Formula, System, Functional, Remark, Adsorption energy (negative if bound) [eV]
HNMe2 adsorbed on α-cristobalite SiO2(101) with 4.9 Si-CH3 per nm², "molecular adsorption, coverage 0.61 nm⁻²", r²SCAN+rVV10, not checked against measurements, -0.39
"dicobalt hexacarbonyl tert-butylacetylene adsorbed on Si(110), with one H on each top Si atom", "molecular adsorption, coverage 0.60 nm⁻²", rev-vdW-DF2//r²SCAN+rVV10, not checked against measurements, -0.66
benzene adsorbed on amorphous HfO2 with 6.7 OH per nm², "coverage 0.84 per nm², intact", HSE06-D3//r²SCAN+rVV10, "not checked against measurements; one small patch, and a learned potential made the glass", -0.89